Computed values

- zincblende Si<sub>0.5</sub>Ge<sub>0.5</sub>, interstitial Mn (Mn<sub>i</sub>), an ordered alloy, charge 0, spin 3/2, about C3v symmetry, nucleus: Ge with 4 Si at 2.40 to 2.48 Å and 1 Mn at 2.77 Å, 2.77 Å from the atom with the most spin, mean of 3 alike: HSE (remark: the ground state is unsure; the isotropic part lacks core polarization) isotropic component of the germanium-73 hyperfine tensor -3.08 MHz, anisotropic ⁷³Ge hyperfine coupling constant b (A∥ = a + 2b) -0.63 MHz
- diamond-cubic germanium (No. 227), substitutional Mn (MnGe), at the measured lattice, charge -1, spin 2, about Cs symmetry, nucleus: Ge with 4 Ge at 2.42 to 2.46 Å, 4.06 Å from the atom with the most spin, mean of 2 alike: r2SCAN on HSE06 geometries (remark: the isotropic part lacks core polarization) isotropic component of the germanium-73 hyperfine tensor -3.48 MHz, anisotropic ⁷³Ge hyperfine coupling constant b (A∥ = a + 2b) -0.26 MHz
- rutile GeO2 (P42/mnm), Co on Ge's site, charge 0, spin 1/2, about D2h symmetry, nucleus: Ge with 6 O at 1.87 to 1.92 Å, 3.42 Å from the atom with the most spin, mean of 4 alike: HSE (remark: the isotropic part lacks core polarization) isotropic component of the germanium-73 hyperfine tensor -0.91 MHz, anisotropic ⁷³Ge hyperfine coupling constant b (A∥ = a + 2b) -0.05 MHz